Simulation summary

NaAl(CN2)2 (space group C2/m), (11-1) surface by r2SCAN -> specific surface energy 0.43 J/m^2
YNi2ScO7(010) (space group Imma, No. 74), spin-paired calculation by r²SCAN+U -> specific surface energy 2.06 J/m^2
Pd6ThO8(311) (space group Fm-3m, No. 225) by r2SCAN (remark: may be polar) -> specific surface energy 1.46 J/m^2
OsBeGe(001) (space group I4mm, No. 107) by r2SCAN (remark: may be polar) -> specific surface energy 1.84 J/m^2